Computed values

crystal, space group, functional, remark, ω_max(Γ) [1/cm]
TaNi, P4/nmm, MACE-MPA-0 (machine-learned potential), without LO-TO splitting, 152
TiNb2Zn6, P6/mmm, PET-OMat-S (machine-learned potential), without LO-TO splitting, 257
YInSe2, R3m, PBEsol, without LO-TO splitting, 197
Pt3Pd, P63/mmc, MACE-MPA-0 (machine-learned potential), without LO-TO splitting, 181
HfWN, P3m1, PBEsol, without LO-TO splitting, 576
HfPtNiZn, I-4m2, PBEsol, without LO-TO splitting, 205
RhPd2Cu5, I4/mmm, PBEsol, without LO-TO splitting, 253
FrLuS2, P63/mmc, PBEsol, without LO-TO splitting, 281
PtNiCu6, C2/m, PBEsol, without LO-TO splitting, 259
SrCaZn2Sn2, P3m1, PET-OMAD-S (machine-learned potential), without LO-TO splitting, 190
CoNiCu2, P3m1, MACE-MPA-0 (machine-learned potential), without LO-TO splitting, 256
Ta2WGe3Si3, C2, PBEsol, without LO-TO splitting, 375